## Si2Cl6* → 2 SiCl3* over Si-precovered, Si-terminated TaSi2(10-12) at an extra Si density of 11.8 nm⁻², 1.53 nm² cell
rev-vdW-DF2 results
TS bond distance of the cleaving Si–Si bond: 3.71 angstrom
magnitude of the TS imaginary frequency with the slab atoms held fixed: 51 cm⁻¹
net Bader charge of the adsorbate at the transition state: -0.71 e
zero-point energy contribution to the forward activation barrier: -0.05 eV